Task: estimate the r²SCAN ΔSCF on r²SCAN+rVV10 geometries result for a surface Hf atom (bonded to 3 O and 3 F, and to N of the adsorbate; 2.7 Å below the adsorbate-free surface's top heavy atom) beside intact adsorbed HNMe2 on amorphous HfO2 with 6.7 F per nm² (coverage 0.84 per nm²) (remark: its lab check passed, but had no case like this; one small patch, and a learned potential made the glass; the surface is metastable, as it has a lower form; its calibration, in a metal, may not carry over; a bond of the surface opens; less sure for a transition metal in a compound).
Answer: E_B(Hf 4f7/2) (adsorbate-free surface E_vac = 0, calibrated to one experimental line) 22.45 eV

Q: What does PBEsol give for the band of the Si-O stretch of OH bonded to Si (mixed with the motion of the slab's own bonds; bend of OH bonded to Si; 2 modes per cell) at the reacting site before the step O-SiMe3* + MgCp2 → O-Mg(C5H5)* + Si(C5H5)Me3 (earlier: SiMe3(NMe2) binds at O-H and loses NMe2 as HNMe2) on (101) surface of α-cristobalite SiO2 with 4.9 Q³ silanols/nm² (1.6 nm² cell) (remark: not checked against measurements; rough, from few k-points)?
A: The infrared band strength per cell, summed over the two in-plane axes is 170 km/mol.

Task: estimate the HSE06 result for Te on P's site in InAlP2 (space group P-4m2).
Answer: nearest-neighbour distance d_NN of Te (neighbour: Al), charge +1 2.67 Å and off-center distance of the Te dopant, charge state +1 0.03 Å

Task: estimate the rev-vdW-DF2 result for the band of the rock of CH3 bonded to Si (the higher in wavenumber of 2 such; 2 modes per cell) at the reacting site after the step SiMe2(NMe2)2 → SiMe2(NMe2)* + NMe2* on Al2O3(0001) (α phase, bare surface) (1.4 nm² cell) (remark: such values missed their lab check in r2SCAN+rVV10; other bonds also changed, which the equation doesn't show; the product may have lower forms).
Answer: ω_harm (intensity-weighted mean) 846 cm-1

Q: What does HISS give for the point defect La_{Zr} in monoclinic ZrO2 (space group P2_1/c, #14) (net spin 1 μB at charge 0 and 0 μB at charge -1) (remark: the same atoms are lower as another defect; such values missed their lab check)?
A: The emission FWHM at 0 K for electron capture in charge state 0 is 0.70 eV.

Q: What does rev-vdW-DF2 give for the reaction Ru(Me-amd)2(CO)* → Ru(Me-amd)2* + CO* on Al/Ru-terminated RuAl(110) (Me-amd: N,N'-dimethylacetamidinate) (remark: the saddle has no imaginary mode on a rigid slab; the barrier may be too low, as DFT didn't follow the whole path)?
A: The d_TS(Ru-C), breaking bond is 2.43 Å, the net Bader charge of the adsorbate at the transition state is -1.33 e and the ΔZPE‡ (forward) is -0.01 eV.